ZnCo4S8 (F-43m); DFT (r2SCAN); interband part of Im ε(ω) at a photon energy of 3 eV 8.6; interband part of Im ε(ω) at a photon energy of 5 eV 5.2
ZrW2 (Fd-3m); DFT (r2SCAN); interband part of Im ε(ω) at a photon energy of 0.5 eV 19; interband part of Im ε(ω) at a photon energy of 0.75 eV 24; interband part of Im ε(ω) at a photon energy of 1 eV 30; interband part of Im ε(ω) at a photon energy of 1.25 eV 32; interband part of Im ε(ω) at a photon energy of 1.5 eV 33; interband part of Im ε(ω) at a photon energy of 2 eV 33
BaIrGe2 (Cmcm); DFT (r2SCAN); interband part of Im ε(ω) at a photon energy of 3 eV 9.5; interband part of Im ε(ω) at a photon energy of 5 eV 7.3
La3Ag2Au9 (Immm); DFT (r2SCAN); interband part of Im ε(ω) at a photon energy of 0.5 eV 83; interband part of Im ε(ω) at a photon energy of 0.75 eV 56; interband part of Im ε(ω) at a photon energy of 1 eV 36; interband part of Im ε(ω) at a photon energy of 1.25 eV 28; interband part of Im ε(ω) at a photon energy of 1.5 eV 21; interband part of Im ε(ω) at a photon energy of 2 eV 12
NbFeCo (Imma); DFT (r2SCAN); interband part of Im ε(ω) at a photon energy of 0.5 eV 107; interband part of Im ε(ω) at a photon energy of 0.75 eV 67; interband part of Im ε(ω) at a photon energy of 1 eV 38; interband part of Im ε(ω) at a photon energy of 1.25 eV 35; interband part of Im ε(ω) at a photon energy of 1.5 eV 34; interband part of Im ε(ω) at a photon energy of 2 eV 31
TaPt8 (I4/mmm); DFT (r2SCAN); interband part of Im ε(ω) at a photon energy of 3 eV 22; interband part of Im ε(ω) at a photon energy of 5 eV 6.9
LaY3 (P63/mmc); DFT (r2SCAN); interband part of Im ε(ω) at a photon energy of 0.5 eV 38; interband part of Im ε(ω) at a photon energy of 0.75 eV 42; interband part of Im ε(ω) at a photon energy of 1 eV 39; interband part of Im ε(ω) at a photon energy of 1.25 eV 26; interband part of Im ε(ω) at a photon energy of 1.5 eV 22; interband part of Im ε(ω) at a photon energy of 2 eV 19
Cu2Au2Sn (P4/mbm); DFT (r2SCAN); interband part of Im ε(ω) at a photon energy of 3 eV 11; interband part of Im ε(ω) at a photon energy of 5 eV 5.6
Sr2ZnP (Amm2); r2SCAN+rVV10; interband part of Im ε(ω) at a photon energy of 3 eV 7.6; interband part of Im ε(ω) at a photon energy of 5 eV 5.5
TaGaAl2 (I4/mmm); DFT (r2SCAN); interband part of Im ε(ω) at a photon energy of 3 eV 35; interband part of Im ε(ω) at a photon energy of 5 eV 16
RhZnAl3 (P21/c); DFT (r2SCAN); interband part of Im ε(ω) at a photon energy of 0.5 eV 9.9; interband part of Im ε(ω) at a photon energy of 0.75 eV 24; interband part of Im ε(ω) at a photon energy of 1 eV 28; interband part of Im ε(ω) at a photon energy of 1.25 eV 29; interband part of Im ε(ω) at a photon energy of 1.5 eV 24; interband part of Im ε(ω) at a photon energy of 2 eV 27
Rh5IrS8 (F-43m); DFT (r2SCAN); interband part of Im ε(ω) at a photon energy of 3 eV 10; interband part of Im ε(ω) at a photon energy of 5 eV 8.2
Y2PtAu3 (Pmm2); DFT (r2SCAN); interband part of Im ε(ω) at a photon energy of 0.5 eV 56; interband part of Im ε(ω) at a photon energy of 0.75 eV 38; interband part of Im ε(ω) at a photon energy of 1 eV 28; interband part of Im ε(ω) at a photon energy of 1.25 eV 20; interband part of Im ε(ω) at a photon energy of 1.5 eV 14; interband part of Im ε(ω) at a photon energy of 2 eV 8.8
ScPt2Cu (I4/mmm); DFT (r2SCAN); interband part of Im ε(ω) at a photon energy of 3 eV 17; interband part of Im ε(ω) at a photon energy of 5 eV 12
Na2MgIn (F-43m); DFT (r2SCAN); interband part of Im ε(ω) at a photon energy of 3 eV 7.6; interband part of Im ε(ω) at a photon energy of 5 eV 1.3
MgAgGa14 (P4/mmm); DFT (r2SCAN); interband part of Im ε(ω) at a photon energy of 3 eV 6.0; interband part of Im ε(ω) at a photon energy of 5 eV 1.4
Fe3Al2Si4 (Cmcm); DFT (r2SCAN); interband part of Im ε(ω) at a photon energy of 3 eV 14; interband part of Im ε(ω) at a photon energy of 5 eV 21
Sc2HfAs3 (I4/mmm); DFT (r2SCAN); interband part of Im ε(ω) at a photon energy of 3 eV 12; interband part of Im ε(ω) at a photon energy of 5 eV 11
Sr2Ag3AuAl4 (P-4m2); DFT (r2SCAN); interband part of Im ε(ω) at a photon energy of 0.5 eV 98; interband part of Im ε(ω) at a photon energy of 0.75 eV 43; interband part of Im ε(ω) at a photon energy of 1 eV 25; interband part of Im ε(ω) at a photon energy of 1.25 eV 23; interband part of Im ε(ω) at a photon energy of 1.5 eV 19; interband part of Im ε(ω) at a photon energy of 2 eV 13
La3Pd3In2Sn (Amm2); DFT (r2SCAN); interband part of Im ε(ω) at a photon energy of 3 eV 11; interband part of Im ε(ω) at a photon energy of 5 eV 7.9
La2Pt4GeAs3 (P-4m2); DFT (r2SCAN); interband part of Im ε(ω) at a photon energy of 0.5 eV 41; interband part of Im ε(ω) at a photon energy of 0.75 eV 33; interband part of Im ε(ω) at a photon energy of 1 eV 24; interband part of Im ε(ω) at a photon energy of 1.25 eV 19; interband part of Im ε(ω) at a photon energy of 1.5 eV 14; interband part of Im ε(ω) at a photon energy of 2 eV 16
SmOs2B2 (Fddd); DFT (r2SCAN); interband part of Im ε(ω) at a photon energy of 0.5 eV 34; interband part of Im ε(ω) at a photon energy of 0.75 eV 23; interband part of Im ε(ω) at a photon energy of 1 eV 20; interband part of Im ε(ω) at a photon energy of 1.25 eV 18; interband part of Im ε(ω) at a photon energy of 1.5 eV 20; interband part of Im ε(ω) at a photon energy of 2 eV 24
ordered Mg0.8Zn0.2 (I4/m); DFT (r2SCAN); interband part of Im ε(ω) at a photon energy of 0.5 eV 133; interband part of Im ε(ω) at a photon energy of 0.75 eV 114; interband part of Im ε(ω) at a photon energy of 1 eV 64; interband part of Im ε(ω) at a photon energy of 1.25 eV 40; interband part of Im ε(ω) at a photon energy of 1.5 eV 21; interband part of Im ε(ω) at a photon energy of 2 eV 10
La4BiTeSe2 (P2/m); r2SCAN+rVV10; interband part of Im ε(ω) at a photon energy of 3 eV 6.4; interband part of Im ε(ω) at a photon energy of 5 eV 8.7
YPtSn2 (Cmcm); DFT (r2SCAN); interband part of Im ε(ω) at a photon energy of 0.5 eV 31; interband part of Im ε(ω) at a photon energy of 0.75 eV 36; interband part of Im ε(ω) at a photon energy of 1 eV 33; interband part of Im ε(ω) at a photon energy of 1.25 eV 25; interband part of Im ε(ω) at a photon energy of 1.5 eV 19; interband part of Im ε(ω) at a photon energy of 2 eV 18
SrScPt2Cu (I-4m2); DFT (r2SCAN); interband part of Im ε(ω) at a photon energy of 0.5 eV 51; interband part of Im ε(ω) at a photon energy of 0.75 eV 33; interband part of Im ε(ω) at a photon energy of 1 eV 23; interband part of Im ε(ω) at a photon energy of 1.25 eV 17; interband part of Im ε(ω) at a photon energy of 1.5 eV 21; interband part of Im ε(ω) at a photon energy of 2 eV 14
IrPd (Pmmn); DFT (r2SCAN); interband part of Im ε(ω) at a photon energy of 3 eV 13; interband part of Im ε(ω) at a photon energy of 5 eV 4.8
skutterudite nickel triphosphide; DFT (r2SCAN); interband part of Im ε(ω) at a photon energy of 0.5 eV 54; interband part of Im ε(ω) at a photon energy of 0.75 eV 30; interband part of Im ε(ω) at a photon energy of 1 eV 21; interband part of Im ε(ω) at a photon energy of 1.25 eV 16; interband part of Im ε(ω) at a photon energy of 1.5 eV 14; interband part of Im ε(ω) at a photon energy of 2 eV 15
ErOs2Si2 (I4/mmm); DFT (r2SCAN); interband part of Im ε(ω) at a photon energy of 0.5 eV 46; interband part of Im ε(ω) at a photon energy of 0.75 eV 34; interband part of Im ε(ω) at a photon energy of 1 eV 24; interband part of Im ε(ω) at a photon energy of 1.25 eV 19; interband part of Im ε(ω) at a photon energy of 1.5 eV 13; interband part of Im ε(ω) at a photon energy of 2 eV 6.9
Sr3Pd2Pt2Ga4 (P-3m1); DFT (r2SCAN); interband part of Im ε(ω) at a photon energy of 3 eV 5.4; interband part of Im ε(ω) at a photon energy of 5 eV 3.5
Ni2Pd2Zn3 (R-3m); DFT (r2SCAN); interband part of Im ε(ω) at a photon energy of 0.5 eV 57; interband part of Im ε(ω) at a photon energy of 0.75 eV 41; interband part of Im ε(ω) at a photon energy of 1 eV 35; interband part of Im ε(ω) at a photon energy of 1.25 eV 25; interband part of Im ε(ω) at a photon energy of 1.5 eV 22; interband part of Im ε(ω) at a photon energy of 2 eV 15
SrAg2TeSe4 (Imma); r2SCAN+rVV10; interband part of Im ε(ω) at a photon energy of 0.5 eV 22; interband part of Im ε(ω) at a photon energy of 0.75 eV 15; interband part of Im ε(ω) at a photon energy of 1 eV 26; interband part of Im ε(ω) at a photon energy of 1.25 eV 25; interband part of Im ε(ω) at a photon energy of 1.5 eV 33; interband part of Im ε(ω) at a photon energy of 2 eV 21